Calculated properties

crystal; space group; case; theory; remark; result
non-crystalline Ga-Zn oxide of metal composition Ga:Zn = 1:1; -; "O atom (neighbours Ga at 1.83 Å (which has 4 O), Ga at 1.84 Å (4 O), Zn at 2.08 Å (4 O); 2.72 Å from the defect) at interstitial H (charge -1; as H on metal; nearest metals Zn at 1.7 Å, Zn at 1.8 Å, Ga at 3.0 Å, Ga at 3.1 Å and Ga at 3.1 Å)"; r²SCAN; "not checked against measurements; a learned potential made the glass; usually not the lowest form at this charge; without the cell's charged background, about 0.2 eV higher per unit of positive charge; with the core hole its sign may differ"; "initial-state ΔBE(O 1s) vs. the O mean in the defect-free film -0.60 eV; initial-state O 1s core-level binding energy shift relative to the same atom in the defect-free structure -0.62 eV"
CH₃CH(CH₃)NCCH₃–NiSi(010) adsorption system (nickel/silicon surface termination, Miller indices in the b < a < c setting); -; -; rev-vdW-DF2; -; "sum of net atomic Bader charges over the adsorbate -0.95 e; ΔΦ upon adsorption (1 adsorbate per 1.16 nm²) -1.11 eV; largest harmonic frequency of the adsorbed species 3017 cm⁻¹"
Si(110), with one H on each top Si atom; -; etch step (*Si)(*SiH)2SiH + H2O(g) + NH3(g) → (*Si)(*SiH)2Si(OH) + H2(g) + NH3(g) (H2O replacing H, with NH3 as the proton's relay), 1.25 nm² cell; HSE06-D3(BJ)//r²SCAN+rVV10 with a ωB97M-V cluster correction; r2SCAN+rVV10 missed its lab check on barriers; "energy barrier from the adsorbed reactants to the transition state 1.19 eV; relative TS energy (separated reactants = 0) 0.63 eV; backward barrier from a reaction intermediate 1.45 eV"
TiB₂; P6/mmm, #191; Rh_Ti; RPBE on r²SCAN geometries; "not checked against measurements; may not be converged with the cell's size"; solution energy of Rh relative to bulk Rh and bulk Ti 4.30 eV
clean rutile TiO₂(110); -; reaction H2S → SH* + H* (dissociative adsorption), 1.15 nm² cell; rev-vdW-DF2//r²SCAN+rVV10; "not checked against measurements; sensitive to the slab's thickness"; "adsorption energy of the reactant before it reacts (negative values mean binding) -0.73 eV; E(product) − E(separated reactants) -0.85 eV"
amorphous mixed oxide of indium, gallium and zinc in the atomic proportions 1:3:6; -; Zn atom (bonded to 4 O at 1.96 to 2.07 Å), defect-free, quenched sample 6; HSE06 on r²SCAN geometries; "such values missed their lab check; a learned potential made the glass; the sign means little, as η is near 1"; zinc-67 quadrupolar coupling C_Q -17.1 MHz
reconstructed fluorinated h-La₂O₃(0001) with F, after substitution of 3.3 O nm⁻² by 2 F apiece; -; reaction O(surface) + 2 HF(g) → 2 F(surface) + H2O(g), 1.20 nm² cell; r²SCAN+rVV10; "not checked against measurements; a rebuilt layer, which a real surface needn't reach; the slab may be too thin"; "average ΔE of reaction over the coverage range from zero to the present coverage -2.44 eV; mean ΔE_rxn from 2.5 nm⁻² up to this coverage -2.67 eV"
one adsorbed Mn atom on a (111)-oriented Al substrate compressed by 3% along both in-plane directions; -; -; transition-state theory on RPBE with r²SCAN+rVV10's prefactor; "not checked against measurements; only a scale, as the barrier is under 3 kT"; "site-to-site jump frequency per path along the easiest direction at 25 °C 9.1e+11 s⁻¹; site-to-site jump frequency per path along the easiest direction at 100 °C 1.1e+12 s⁻¹; site-to-site jump frequency per path along the easiest direction at 250 °C 1.3e+12 s⁻¹; site-to-site jump frequency per path along the easiest direction at 400 °C 1.5e+12 s⁻¹"
a-In₂O₃; -; "O atom (bonded to 4 In; 3.47 Å from the defect) at interstitial H (charge -1; as a hydroxyl; nearest metals In at 2.6 Å, In at 2.7 Å, In at 2.7 Å, In at 2.7 Å and In at 2.9 Å)"; r²SCAN; "not checked against measurements; a learned potential made the glass; it may ionize in a larger cell; metals trap two of the electrons, and in HSE06 such forms are almost never as stable as charge +1; without the cell's charged background, about 0.2 eV higher per unit of positive charge; with the core hole its sign may differ"; "initial-state ΔBE(O 1s) vs. the O mean in the defect-free film 0.01 eV; initial-state O 1s core-level binding energy shift relative to the same atom in the defect-free structure -0.03 eV"
clean Ge(111)-(2×2) adatom reconstruction; -; neutral Te atom on Ge's site, 1.66 nm² cell; r²SCAN+rVV10; includes a rearrangement of the surface; "mean length of the Te atom's bonds to the host (in an adatom's place) 2.93 Å; mean length of the Te atom's bonds to the host (in the top atomic layer (a site that bears an adatom)) 2.85 Å; mean bond length of Te to its host neighbors at a threefold site in the outermost layer 2.67 Å; mean Te–host bond distance with Te in the 2nd atomic layer 2.76 Å; average tellurium–host bond length (tellurium in the third atomic layer) 2.69 Å; d_avg of the Te–host bonds with Te in atomic layer 6 2.79 Å"
SnSSe over ZrS₂ (Se, Sn and S planes from the bottom up) under AbC AbC-to-AbC BcA sliding; -; sites lettered from the bottom, anions in capitals, strained to a common lattice; r²SCAN+rVV10; not checked against measurements; "interlayer binding energy (AbC AbC stacking) 16.50 meV/Å²; Eb for sliding from AbC AbC stacking 19.34 meV per unit cell; ΔEb/A for sliding out of AbC AbC stacking 1.626 meV/Å²; interlayer sliding barrier out of the AbC BcA stacking 6.73 meV per unit cell; peak interlayer shear stress out of AbC AbC stacking 330 MPa"
α-cristobalite SiO2(101) with 4.9 single silanols per nm²; -; "band of the Si-O stretch of OH bonded to Si (the lower in wavenumber of 2 such; one mode per cell) at the reacting site after the step O-Ru(EtCp)* + N2H4 → O-Ru(NHNH2)* + EtCpH (earlier: Ru(EtCp)(dmpd) binds at O-H and loses dmpd as Hdmpd; dmpd = 2,4-dimethylpentadienyl), 1.6 nm² cell"; r²SCAN+rVV10; the product may have lower forms; "mean internuclear distance r of the bonds taking part in the stretch 1.629 Å; Cartesian interatomic force constant along the bond 26.0 eV/Å²"
CdTe; F-43m; Sn on Cd's site at the Te core of the 30° Shockley partial, Burgers vector 1/6⟨112⟩, line along ⟨110⟩, glide plane (111), lowest core structure found, one defect per 18.5 Å of line; r²SCAN; -; "shortest bond length of Sn at the dislocation core in the +2 charge state 2.77 Å; net atomic charge of Sn at the dislocation core from Löwdin population analysis, charge state +2 0.42 e; distance of the lowest-energy site from the dislocation core centre, charge state +2 0.8 Å; excess Voronoi cell volume in the defect-free core at its preferred segregation site (charge state +2) -3.2 %"
amorphous Al2O3 between TaN(001) electrodes with 4.8 more O per nm²; -; "Al atom (bonded to 4 O at 1.74 to 1.84 Å; 2.0 Å from the defect's centre; 4.0 Å into the amorphous Al2O3 from the electrode's outer plane) at an O vacancy (2.0 Å into the amorphous Al2O3 from the electrode's outer plane) in a stack"; PBEsol ΔSCF on r²SCAN geometries; "atoms' shifts narrowly missed their lab check; one small model of the interface; the stack has a lower, rebuilt form; includes a wider rearrangement of the stack; the frozen core made Al's shifts 12% off in test molecules"; "Al 2p binding energy shift with respect to the same atom without the defect -0.16 eV; initial-state contribution to the Al 2p core-level shift relative to the same atom without the defect -0.26 eV; Al 2p chemical shift due to final-state effects, relative to the same atom in the defect-free system 0.10 eV"
12.5 cat% Y-doped t-HfO₂ (P42/nmc) with charge-compensating vacancies on 3.12% of the oxygen sites and dopants filling, one after another, neighboring cation layers normal to the polar-phase b axis; -; stress-free, Hf28Y4O62 cell; r²SCAN+rVV10; "not checked against measurements; the tetragonal cell is distorted, and is tetragonal only on average"; "polycrystalline bulk modulus in the Hill approximation 219 GPa; Hill-averaged shear modulus 87 GPa"
gaseous Rh(acac)(cod); -; name: (acetylacetonato)(1,5-cyclooctadiene)rhodium; binary-encounter-Bethe (BEB) theory on G0W0 levels//ωB97X-D3(BJ); not checked against measurements; "total electron ionization (EI) cross-section maximum 46.3 Å²; electron energy at the ionization cross section maximum 74 eV"